Simulation summary

crystal, space group, functional, result
Mg2FeGa3, Cmcm, r2SCAN, ρ × λ (worst axis) 19.0 ×10⁻¹⁶ Ω m²; transport spin polarization Pt 49 %
CoNi, "C2/m, #12", r2SCAN, ρ × λ (worst axis) 7.63 ×10⁻¹⁶ Ω m²; transport spin polarization Pt 51 %
Ag₂Al₃Y₂, "Cmcm, #63", r2SCAN, ρ × λ (worst axis) 24.2 ×10⁻¹⁶ Ω m²
CaIrPtSi₂, "I4̄m2, #119", r2SCAN, ρ × λ (worst axis) 17.7 ×10⁻¹⁶ Ω m²